Mn3Ge (P63/mmc): calculated and measured properties

Lattice constant a. Measurements give 5.36 Å (hexagonal DO19). Calculations give 5.163 Å with DFT (PBE) and 5.086 Å with DFT (PBEsol).

Lattice constant c. Experiment gives 4.32 Å (hexagonal DO19). Calculations give 4.106 Å with DFT (PBEsol) and 4.175 Å with DFT (PBE).